Computed values

formula	symmetry	case	functional	remark	result
V-Mo compound V4Mo	No. 166	(0001)-oriented surface, 8.7 Å slab	HSE06	-	electronic density of states near the Fermi level (within about 0.2 eV) 0.763 states/eV per atom
Mg3PtAu2	P4/mmm	(101) surface, 9.1 Å film	HSE06	-	electronic density of states near the Fermi level (within about 0.2 eV) 0.308 states/eV per atom
Cu-Al compound CuAl5	-	(110) thin film, ~9 Å thick ({111} of the parent cubic lattice)	HSE06	doubtful	electronic density of states near the Fermi level (within about 0.2 eV) 0.354 states/eV per atom
La-Co-Au compound La5CoAu2	No. 55	(010)-oriented surface, 12.4 Å slab	HSEsol	-	electronic density of states near the Fermi level (within about 0.2 eV) 0.723 states/eV per atom
Cu8Se	I4/mmm	(100) surface, 7.8 Å film	LDA	doubtful	electronic density of states near the Fermi level (within about 0.2 eV) 0.284 states/eV per atom
VMo2B2 (vanadium molybdenum boride)	No. 127	-	LDA	-	electronic density of states near the Fermi level (within about 0.2 eV) 0.521 states/eV per atom
Bi3S4 (bismuth sulfide)	No. 166	2D form, 1 ML	rVV10	-	electronic density of states near the Fermi level (within about 0.2 eV) 0.319 states/eV per atom
Y4RuCu2Zn	R-3m	(11-20) surface, 4.9 Å film	r2SCAN	-	electronic density of states near the Fermi level (within about 0.2 eV) 0.846 states/eV per atom
Rh-Co compound Rh4Co	No. 166	(11-20)-oriented surface, 4.0 Å slab	r²SCAN+rVV10	-	electronic density of states near the Fermi level (within about 0.2 eV) 1.300 states/eV per atom; spin polarization around the Fermi energy -2.92 %; largest local magnetic moment (spin contribution) 2.252 μB
Ir-Pt compound IrPt	No. 129	(100)-oriented surface, 9.6 Å slab	vdW-DF	-	electronic density of states near the Fermi level (within about 0.2 eV) 1.472 states/eV per atom
HfGe2 (hafnium germanide)	-	(100) thin film, thickness ~8 Å, Sn replacing the outermost Ge atoms	r2SCAN	-	electronic density of states near the Fermi level (within about 0.2 eV) 0.557 states/eV per atom
Nb2NiGe2 (niobium nickel germanide)	No. 12	-	HSE12s	-	electronic density of states near the Fermi level (within about 0.2 eV) 0.188 states/eV per atom
Ti-Mo-Cu compound Ti2MoCu	No. 123	(110)-oriented surface, 4.5 Å slab	LDA	-	electronic density of states near the Fermi level (within about 0.2 eV) 0.931 states/eV per atom
Ca3ZnAl3Ge2 (calcium zinc aluminum germanide)	No. 189	(10-10)-oriented surface, 12.1 Å slab	HSE06	-	electronic density of states near the Fermi level (within about 0.2 eV) 0.183 states/eV per atom
Sc4Zn3Si	R-3m	-	GAM	-	electronic density of states near the Fermi level (within about 0.2 eV) 0.657 states/eV per atom
MnAu2Ga	Fm-3m	-	WC	-	electronic density of states near the Fermi level (within about 0.2 eV) 0.396 states/eV per atom; mean carrier speed at the Fermi energy 7.984 10⁵ m/s; spin polarization around the Fermi energy -22.07 %; largest local magnetic moment (spin contribution) 3.977 μB